Calculated properties

At the PBEsol on r2SCAN geometries level, the coherent (111) twin boundary with cations at the boundary plane in lead(II) sulfide in Fm-3m (remark: not checked against measurements) shows a planar fault energy of 184 mJ/m². According to B2GP-PLYP-D3(BJ)//ωB97X-D3(BJ), the gas-phase ion-pair formation e⁻ + GaH3(PH3) → GaH3⁻ + PH3⁺ + e⁻ (remark: not checked against measurements) has a thermochemical reaction threshold ΔE(0 K) of 9.98 eV. According to r2SCAN, an O atom (bonded to 2 Ga and 1 Zn; 3.19 Å from the defect) at an O vacancy (charge 0; the missing O was bonded to 1 In, 1 Ga and 2 Zn; nearest metals Ga at 1.6 Å, Zn at 1.9 Å, Zn at 2.5 Å, In at 2.5 Å and Ga at 3.5 Å) in amorphous InGaZnO4 (cooled at 3 K/ps) (remark: such values missed their lab check; a learned potential made the glass) has a ¹⁷O quadrupolar coupling constant C_Q of 4.14 MHz and an EFG tensor asymmetry of 0.45. According to DD-r2SCAN, the Si–H complex (Si_Zr–H_i) in monoclinic zirconium dioxide (ground-state configuration in each charge state) (remark: not checked against measurements) has a (+/−) defect level above the top of the valence band of 3.91 eV, a d(ET − EV)/dp, +1/-1 level of 18 meV/GPa and a pressure coefficient of the depth of the (+1/-1) charge transition level below the conduction band edge of -16 meV/GPa. According to transition-state theory on rev-vdW-DF2//r2SCAN+rVV10, the reaction Si(nPr)(OMe)3 → C6H15O3Si* + H* (by C-H scission; Si(nPr)(OMe)3 = trimethoxy(propyl)silane) on pristine Ru(0001) (1.01 nm² supercell, gas pressure 10 Pa) (remark: this method missed its lab check on sticking probabilities; with estimated vibrations) has an Arrhenius parameter Ea for the rate constant from the adsorbed state at 250 °C of 0.37 eV, a log k (base 10, k in s⁻¹) for the surface reaction from the adsorbed state at 250 °C of 7.4, a decadic logarithm of the reverse reaction rate constant, k in s⁻¹, at 250 °C of 3.7 and a log10 of the reaction probability at 250 °C of -0.2. According to rev-vdW-DF2, S in place of one Rh atom in the top plane of the stepped Rh(211) surface (remark: this method missed its lab check on pure metals) has a substitution energy ΔE_sub (S reservoir: H2S gas minus H2, Rh reservoir: solid Rh) of -1.92 eV. At the transition-state theory on r2SCAN+rVV10 level, the reaction [C4H12NSi]* + Mo(MeCp)(CO)2(NO) → [C4H12NSi]Mo(MeCp)(CO)(NO)* + CO (Mo(MeCp)(CO)2(NO) = dicarbonyl(methylcyclopentadienyl)(nitrosyl)molybdenum) at a full inhibitor layer of bis(dimethylamino)dimethylsilane (bound by SiMe2(NMe2)2 + H* → SiC4H12N* + C2H7N; 1.8 per nm²) on amorphous Al2O3 with 7.2 OH per nm² (1.11 nm² cell, gas at 10 Pa) (remark: not checked against measurements; an unconfirmed saddle; one patch of a glass that a learned potential made; the slab has a lower form; with estimated vibrations) shows a log10(r_net / s⁻¹) per site at 150 °C, competing reactions neglected of -19.4, a log10(r_net / s⁻¹) per site at 250 °C, competing reactions neglected of -16.2 and a log10(r_net / s⁻¹) per site at 350 °C, competing reactions neglected of -14.0. According to HSE06, a Fe interstitial in 3C-silicon carbide in F-43m (net charge +2 e) has an on-site IFC of Fe (isotropic) of 34.4 eV/Å². At the RPBE//rev-vdW-DF2 level, surface-bound Al(CH3) on the (111) facet of iridium (A = 1.03 nm²) (remark: not checked against measurements) shows a mean reaction energy per adsorbate for forming the adlayer from Al(s), CH4(g) and H2(g), at 9.7 nm⁻² of -0.57 eV. At the transition-state theory on optB88-vdW//r2SCAN+rVV10 level, the reaction SiH3(NSi2H6) → SiH2(NSi2H6)* + H* at a full inhibitor layer of aniline (bound by aniline → C6H6N* + ½ H2; 2.0 per nm²) on bare W(110) (1.48 nm² cell, gas at 10 Pa) (remark: not checked against measurements; from a constrained structure, not a true saddle; other bonds change too; with estimated vibrations) shows a decadic logarithm of the reverse reaction rate constant, k in s⁻¹, at 250 °C of 11.5. According to HSE06 on r2SCAN+rVV10 geometries, HfO2 (Pca2₁) doped with Si at 9.38% of the cation sublattice (fully relaxed, one Hf29Si3O64 SQS, uniform switching through the tetragonal P4_2/nmc structure) (remark: not checked against measurements; the polar phase is strongly distorted; the tetragonal structure is distorted; the reversed state isn't stable) has a barrier height to the tetragonal (t) phase of 2.3 meV per formula unit. According to r2SCAN+rVV10, a substrate-free ultrathin HfO2 film (polar orthorhombic Pmn21 parent phase, (011) orientation, 5 cation layers) (indexed on a 3.4 × 5.1 × 3.8 Å cell, with 1 × (OH⁻ added on the positive face and H⁺ added on the negative face) per 43 Å² cell, faces named by its polarization as cut) (remark: not checked against measurements; the film left that phase as it relaxed, and what it became depends on the search) has a mean cation–O bond length for 3-coordinate O on the negatively polarized surface of 2.15 Å, a mean Bader charge qB of oxygen with 3 cation neighbours at the negatively polarised face of -1.31 e, a mean cation–O bond length for 4-coordinate O on the negatively polarized surface of 2.19 Å, a mean Bader charge qB of oxygen with 4 cation neighbours at the negatively polarised face of -1.34 e, a mean metal–OH distance for OH bonded to 2 metal atoms at the negative polar face of 2.15 Å and a mean Bader charge on OH bonded to 2 cations at the negative polar face of -0.68 e. According to r2SCAN on HSE06 geometries, the Al–Au complex (Al_Si–Au_Si) in diamond cubic silicon (charge +1, spin 1/2, about Cs symmetry, nucleus: Al with 3 Si at 2.42 to 2.44 Å and 1 Au at 2.56 Å, part of the defect, 3.98 Å from the atom with the most spin) (remark: the isotropic part lacks core polarization) has a ²⁷Al Fermi contact coupling A_iso of -9.87 MHz and a ²⁷Al dipolar hyperfine coupling b (A∥ = a_iso + 2b) of 1.66 MHz. According to RPBE//rev-vdW-DF2, SiH2N(CH3)2* dissociation to SiHN(CH3)2* + H* at the (321) surface of molybdenum (remark: not checked against measurements) has a ΔE_rxn (species adsorbed separately) of -0.57 eV. According to PW6B95-D3(BJ)//ωB97X-D3(BJ), gas-phase abstraction from IrCl(CO)3 by atomic hydrogen to form Ir(CO)3 and HCl (remark: the same calculation in ωB97M-V missed its lab check on activation energies; strong spin-orbit coupling is left out) has an enthalpy of activation at 298 K (doublet pathway, from separated reactants) of -33.7 kJ mol⁻¹. According to PBE0-D3(BJ)/SMD//B3LYP-D4 with no outer waters and a literature proton hydration energy, the acid dissociation [GeCl2(OH)2(H2O)] ⇌ [GeCl2(OH)3]⁻ + H⁺ in water (remark: the same calculation in ωB97M-V/SMD missed its lab check; the method's mean absolute error on like measurements is 4.1 log units) has an acid dissociation constant (pKa) at 25 °C of -1.5.